DFT results

crystal	space group	case	method	work function Φ [eV]
V5Ir	Cmmm	(100) surface, 8.5 Å film	HSEsol	5.01